Task: estimate the EAM (force field) result for AgCo₇ (space group No. 123).
Answer: shear modulus (Hill average) 49.07 GPa, Young's modulus (Hill average) 133.9 GPa, elastic constant C11 242.1 GPa, elastic constant C12 98.35 GPa, elastic constant C13 155.8 GPa and elastic constant C33 176.2 GPa